Computed values

[r2SCAN meta-GGA] NiCuZn2 (P4/mmm, no. 123): G = 45 GPa, E-modulus = 122 GPa
[r2SCAN meta-GGA] Sc3TiNi4 (P4/mmm, no. 123): G = 51 GPa, E-modulus = 135 GPa
[r2SCAN meta-GGA] Nb2Cu (Fmmm): G = 42 GPa, E-modulus = 116 GPa
[r2SCAN meta-GGA] Sr2GdRuO6 (P21/c): G = 67 GPa, E-modulus = 175 GPa
[r2SCAN meta-GGA] Hf2Be2In (P4/mbm, no. 127): G = 99 GPa, E-modulus = 235 GPa
[r²SCAN+rVV10] Pb27CuSn8Te36 (Pm, no. 6): G = 22 GPa, E-modulus = 55 GPa
[r2SCAN meta-GGA] Pd4AlSi (Pnma, no. 62): G = 46 GPa, E-modulus = 126 GPa
[r2SCAN meta-GGA] MgTi4N5 (Immm, no. 71): G = 201 GPa, E-modulus = 482 GPa